At the r2SCAN level, a (10-10)-oriented ScCl<sub>3</sub> surface [P-31m, no. 162] shows a specific surface energy of 0.29 J/m2. According to r2SCAN, a (211)-oriented AcCoC<sub>2</sub> surface [Amm2, no. 38] (nonmagnetic calculation) has a specific surface energy of 1.36 J/m2. At the r2SCAN+rVV10 level, the (130) surface of Ba2Ag5Sn3 [Ibam] shows a specific surface energy of 0.84 J/m2. According to r2SCAN, the (011) surface of W3Mn3B4 [Amm2] has a specific surface energy of 2.94 J/m2. According to r2SCAN+rVV10, a (105)-oriented Ca<sub>2</sub>GdO<sub>3</sub> surface [Immm, no. 71] has a specific surface energy of 0.91 J/m2. According to r2SCAN, the (221) surface of Lu2Au2Sn [P4/mbm] has a specific surface energy of 1.18 J/m2. At the PBEsol level, a (123)-oriented Co<sub>5</sub>Al<sub>6</sub> surface [Immm, no. 71] (nonmagnetic calculation) shows a specific surface energy of 2.24 J/m2. According to r2SCAN+rVV10, the (010) surface of CdTa2O6 [Pbcn] has a specific surface energy of 1.26 J/m2. According to r2SCAN, the (013) surface of Ag2ZnScF7 [Imm2] has a specific surface energy of 0.53 J/m2. According to r2SCAN, a (101)-oriented BaY<sub>2</sub>S<sub>4</sub> surface [Pnma, no. 62] has a specific surface energy of 0.75 J/m2. According to r2SCAN, a (201)-oriented Nb<sub>36</sub>PtSi<sub>23</sub> surface [Pmm2, no. 25] has a specific surface energy of 2.41 J/m2. At the r2SCAN level, a (111)-oriented Sc<sub>11</sub>Ir<sub>4</sub> surface [Fm-3m, no. 225] shows a specific surface energy of 1.48 J/m2. According to r2SCAN, a (111)-oriented ScNi<sub>27</sub>Si<sub>26</sub> surface [Pm-3m, no. 221] (nonmagnetic calculation) (remark: perhaps lowered by a distortion) has a specific surface energy of 0.63 J/m2. According to r2SCAN, a (001)-oriented Sm(IO<sub>3</sub>)<sub>3</sub> surface [P2<sub>1</sub>/c, no. 14] has a specific surface energy of 0.40 J/m2. According to r2SCAN, the (321) surface of Cr3Ir [Pm-3n] has a specific surface energy of 2.45 J/m2. According to PBEsol, the (11-20) surface of Nb3AsTe3 [P63/m] has a specific surface energy of 1.03 J/m2.